First-principles data

formula, system, theory, remark, quadrupole coupling C_Q of ⁷¹Ga [MHz], field-gradient asymmetry η
amorphous form of InGaZnO4, "Ga atom (bonded to 4 O; 3.68 Å from the defect) at an O vacancy (charge +2; the missing O was bonded to 2 In and 1 Ga; nearest metals In at 2.3 Å, Ga at 2.9 Å, In at 3.0 Å, Ga at 3.7 Å and Ga at 3.8 Å)", r2SCAN, such values missed their lab check; a learned potential made the glass, -9.7, 0.85